First-principles data

- MgSe (R3m), ε_[1-100] = +3%, uniaxial: HSE06 hybrid DFT calculated energy gap 3.5 eV [experimental value: unstrained MgSe (zinc blende, F-43m): band gap = 4.05 eV (300 K)]
- Zn₃Si₅ (R-3m), at the lattice parameters of Zn₃Ga₅: DFT (PBEsol) density of states within about 0.2 eV of the Fermi energy 0.434 states/eV per atom